| crystal | space group | theory | remark | result |
|---|---|---|---|---|
| TaRhAuZn | P4mm | r2SCAN meta-GGA | - | electrons per atom (filled shells, Ta 5d) 4.0; band centre from the Fermi level (filled shells, Ta 5d) -2.61 eV; electrons per atom (filled shells, Rh 4d) 8.4; band centre from the Fermi level (filled shells, Rh 4d) -2.93 eV; electrons per atom (filled shells, Au 5d) 9.6; band centre from the Fermi level (filled shells, Au 5d) -5.36 eV |
| La$_{2}$AuGa$_{4}$Al$_{3}$ | P$\bar{4}$m2 | r2SCAN meta-GGA | - | reflectance (450 nm) 60 %; reflectance (550 nm) 63 %; reflectance (633 nm) 62 %; reflectance (650 nm) 62 % |
| KAc(NH$_{2}$)$_{4}$ | C2/c | r2SCAN meta-GGA | - | electron mass (along b) 0.43 m_e; electron mass (at 19° from c) 0.47 m_e; electron mass (at 19° from the normal to the bc plane) 0.49 m_e |
| V$_{2}$WMo$_{2}$ | R$\bar{3}$m | r2SCAN meta-GGA | metallic, and in good metals electrons carry most of the heat | electronic thermal conductivity by Wiedemann Franz at 300 K 100 W/(m K); bulk over shear modulus 2.66; longitudinal sound speed 5.91 km/s; transverse sound speed 2.96 km/s; mean sound speed 3.32 km/s; Debye temperature 403 K; minimum lattice thermal conductivity 1.1 W/(m K) |
| LiMnAlH6 | P21/c | HSE06 hybrid DFT | - | theoretical least direct gap 2.72 eV |
| KOH·4H$_{2}$O | P2$_{1}$/c | r2SCAN+rVV10 | - | elastic constant (C11) 24.2 GPa; elastic constant (C12) 15.1 GPa; elastic constant (C13) 18.3 GPa; elastic constant (C22) 27.3 GPa; elastic constant (C23) 20.2 GPa; elastic constant (C33) 42.4 GPa |
| MgIn2Al | I-4m2 | r2SCAN meta-GGA | - | nearest neighbours (In–Al) 3.08 Å; nearest neighbours (Mg–In) 3.08 Å |
| Ba$_{2}$C$_{2}$I | P$\bar{1}$ | r2SCAN+rVV10 | - | volume 30.1 Å³/atom |
| ZrNiRuIn | F$\bar{4}$3m | r2SCAN meta-GGA | - | theoretical band gap 0.00 eV |
| ScMgZn$_{3}$ | Cmcm | r2SCAN meta-GGA | - | unscreened plasma energy of free electrons 4.68 eV; least unscreened plasma energy over polarisations 2.88 eV; lowest plasmon 13.18 eV; plasmonic quality −ε1/ε2 at 633 nm 0.61; sunlight absorbed by an opaque piece 33 %; daylight through a 10 nm film 26 % |
| NbZn$_{3}$Ga$_{3}$ | R$\bar{3}$m | r2SCAN meta-GGA | - | states at the Fermi level per eV per atom of its element (Nb 4d) 0.37; states at the Fermi level per eV per atom of its element (Zn 3d) 0.006; states at the Fermi level per eV per atom of its element (Ga 4s) 0.016; states at the Fermi level per eV per atom of its element (Ga 4p) 0.22 |
| Ba$_{6}$Cu$_{2}$Sn$_{7}$ | C2/m | r2SCAN meta-GGA | - | states at the Fermi level 0.61 per eV per atom |
| RaMnOsO$_{6}$ | C2 | HSE06 hybrid DFT | - | theoretical band gap 1.58 eV |
| KMnP2Se7 | P1 | r2SCAN+rVV10 | - | formation energy -0.48 eV/atom |
| KLaAu$_{2}$Bi$_{2}$ | P$\bar{3}$m1 | r2SCAN+rVV10 | - | nearest neighbours (Au–Bi) 2.81 Å; nearest neighbours (La–Au) 3.27 Å; nearest neighbours (K–Bi) 3.64 Å |
| ZrTiC | Pmmn | r2SCAN meta-GGA | - | field gradient Vzz (Zr) 10.4 ×10²¹ V/m²; field gradient's asymmetry (Zr) 0.05; quadrupole coupling size (Zr) 44.4 MHz; highest NQR line (Zr) 13.3 MHz; field gradient Vzz (Ti) -5.38 ×10²¹ V/m²; field gradient's asymmetry (Ti) 0.23 |
| AgCdRhCl$_{6}$ | P$\bar{3}$1c | HSE06 hybrid DFT | - | theoretical least direct gap 3.08 eV; theoretical band gap with spin-orbit coupling 2.90 eV |
| HgB$_{12}$H$_{12}$ | C2/c | r2SCAN meta-GGA | - | volume 9.8 Å³/atom |
| CaLaMgZn | F$\bar{4}$3m | r2SCAN meta-GGA | - | colour CIELAB (L*) 85; colour CIELAB (a*) -12; colour CIELAB (b*) 10; colour CIELAB (C*) 16 |
| NiMn$_{2}$Te$_{6}$ | P$\bar{3}$1m | r2SCAN+rVV10 | - | states at the Fermi level per eV per atom of its element (Ni 3d) 0.32; states at the Fermi level per eV per atom of its element (Mn 3d) 0.20; states at the Fermi level per eV per atom of its element (Te 5s) 0.012; states at the Fermi level per eV per atom of its element (Te 5p) 0.43 |
| Y$_{6}$As$_{3}$P$_{2}$S | C2/m | r2SCAN meta-GGA | - | colour CIELAB (L*) 65; colour CIELAB (a*) -1; colour CIELAB (b*) 1; colour CIELAB (C*) 1 |
| NH4Zn(HPO4)(H2PO4) | P21/c | r2SCAN+rVV10 | - | electron effective mass 0.54 m_e |
| Zr$_{5}$Co$_{4}$ | C2/m | r2SCAN meta-GGA | - | volume 17.1 Å³/atom |
| C13H9FN4O4 | P-1 | r2SCAN+rVV10 | - | volume 9.7 Å³/atom |
| Pd6Au2Sb | C2/m | r2SCAN meta-GGA | - | absorption of a small sphere in water (400 to 700 nm) 19 μm²/μm³; absorption of a small sphere in water (700 to 1350 nm) 3.8 μm²/μm³ |
| TiPd4 | I4/m | r2SCAN meta-GGA | - | absorption of a small sphere in water (400 to 700 nm) 7.8 μm²/μm³; absorption of a small sphere in water (700 to 1350 nm) 3.2 μm²/μm³ |
| Zr3CoNiPdAl3 | P-6 | r2SCAN meta-GGA | - | magnetic moment 0.00 μB/atom |
| Li$_{2}$Ga$_{2}$GeS$_{6}$ | Fdd2 | r2SCAN with spin–orbit coupling | - | valence spin splitting 0.00 meV; conduction spin splitting 0.00 meV |
| Ir2GaB | Cmcm | r2SCAN meta-GGA | elastically unstable | elastic constant (C44) -10.1 GPa; elastic constant (C55) 72.9 GPa; elastic constant (C66) 29.4 GPa |
| CaAg$_{2}$Ga | R$\bar{3}$m | r2SCAN meta-GGA | - | colour CIELAB (L*) 85; colour CIELAB (a*) -1; colour CIELAB (b*) 26; colour CIELAB (C*) 26 |
| RbZn(HSeO$_{3}$)$_{2}$Br | P2/c | HSE06 hybrid DFT | - | theoretical band gap 5.56 eV |
| TmAuIn | P$\bar{6}$2m | r2SCAN meta-GGA | - | elastic constant (C11) 167 GPa; elastic constant (C12) 61.5 GPa; elastic constant (C13) 84.6 GPa; elastic constant (C33) 105 GPa; elastic constant (C44) 67.1 GPa |